| formula | symmetry | system | functional | remark | result |
|---|---|---|---|---|---|
| TaTiMo₂ | Cmm2 | - | PBE | - | average DOS within approximately ±0.2 eV of the Fermi level 1.088 states/eV per atom; mean magnitude of the group velocity on the Fermi surface 3.691 10⁵ m/s |
| TaOsAuZn | P4mm | P = 8 GPa | revTPSS | - | average DOS within approximately ±0.2 eV of the Fermi level 0.638 states/eV per atom; mean magnitude of the group velocity on the Fermi surface 3.351 10⁵ m/s |
| HfTaTi₂Si₄ | Pmm2 | P = 9 GPa | PBE | - | average DOS within approximately ±0.2 eV of the Fermi level 0.548 states/eV per atom |
| IrCo | P6₃/mmc | (0001) in-plane biaxial strain of +3.6% | LDA | not the ground state | average DOS within approximately ±0.2 eV of the Fermi level 1.553 states/eV per atom; mean magnitude of the group velocity on the Fermi surface 2.907 10⁵ m/s; electron spin polarization in an energy window around EF -10.53 %; largest atomic spin magnetic moment 1.452 μB |
| HgBiO₂ | P6₃/mmc | - | r²SCAN | - | average DOS within approximately ±0.2 eV of the Fermi level 0.559 states/eV per atom |
| Fe₇Co | C2/m | uniaxial strain ∥ [001]: -1.5% | PBE | - | average DOS within approximately ±0.2 eV of the Fermi level 0.795 states/eV per atom; electron spin polarization in an energy window around EF 27.44 %; largest atomic spin magnetic moment 2.422 μB; strain energy per atom 2.186 meV/atom; σ_uniaxial (tensile > 0) -4.142 GPa |
| ordered VSi₀.₅Ge₀.₅ | Pmmm | - | PBE | - | average DOS within approximately ±0.2 eV of the Fermi level 0.704 states/eV per atom; mean magnitude of the group velocity on the Fermi surface 4.064 10⁵ m/s |
| Zr₅C₂N₃ | R-3m | - | LDA | - | average DOS within approximately ±0.2 eV of the Fermi level 0.254 states/eV per atom |